MnNi4Ge, slab model of the (100) surface, thickness ≈ 11 Å, indices referred to the ordered cell, Fe substituted for the outermost Ni / HSE06 hybrid DFT / calculated band gap: 0.00 eV
Au5Zn4Al (P4/mmm), (110) surface, 4.5 Å film / GGA-PBEsol / surface energy: 0.88 J/m²
CaLaZn (I4mm, tetragonal) / optPBE-vdW / density of states within about 0.4 eV of the Fermi level: 1.039 states/eV per atom
Y4ScAg5(110) (P4/mmm, tetragonal), t_film = 7.4 Å / r2SCAN meta-GGA / work function: 3.30 eV
Nb6PtAl (Pm-3, cubic), Zn replacing Al, 1-in-4 replacement / GAM / density of states within about 0.4 eV of the Fermi level: 1.202 states/eV per atom
FrOsF6 (R-3, rhombohedral), neutral vacant F site, calculated in a cell of 24 atoms / GGA-PBEsol / calculated widest gap near the Fermi level: 0.567 eV / calculated gap between filled and empty levels: 0.567 eV
MoPt6Ni5 (Cmmm, orthorhombic), Fe replacing Pt (next to 2 Mo, 6 Ni and 4 Pt), 1-in-18 replacement / GGA-PBEsol / substitution energy: 0.13 eV
BaCaMn2O5 (P4/mmm) / r2SCAN meta-GGA (remark: not the ground state) / density of states within about 0.4 eV of the Fermi level: 0.174 states/eV per atom / spin polarisation near the Fermi level: 99.43 % / largest spin moment on one atom: 3.687 μB
anti-NiAs-type NbN, Hf replacing Nb, 1-in-18 replacement / HSE06 hybrid DFT / density of states within about 0.4 eV of the Fermi level: 0.184 states/eV per atom
SrAu2Ag2 (I4/mmm, tetragonal) / HISS / density of states within about 0.4 eV of the Fermi level: 0.286 states/eV per atom
TaNbCo2Cu2 (Cm, monoclinic), neutral Co-on-Nb antisite (next to 3 Co, 9 Cu, 1 Nb and 3 Ta), calculated in a cell of 36 atoms / HSE12s / density of states within about 0.4 eV of the Fermi level: 0.618 states/eV per atom
KGaTe2 (I-42d, tetragonal) / PBEsol+D3(BJ) (remark: doubtful: it relaxed to a cell whose proportions differ from the given one's by over 8%) / formation energy: -0.59 eV per atom
Y2Sc4InN7 (R-3m, rhombohedral), neutral vacant Sc site (site 2 of 2), 42-atom cell, μi = μi(pure element) / r2SCAN meta-GGA / formation energy: 10.15 eV
famatinite (Cu3SbS4), Sn replacing Cu (site 2 of 2), 1-in-12 replacement / HISS / density of states within about 0.4 eV of the Fermi level: 0.232 states/eV per atom
ZrTi2Se6 (C2/m, monoclinic), isolated sheet, 1L nanosheet / r2SCAN+D3(BJ) / ionization potential: 5.49 eV
SrNiGe2 (R-3m, rhombohedral), neutral Ge-on-Ni antisite, 32-atom cell, μi = μi(pure element) / r2SCAN+rVV10 / formation energy: 1.40 eV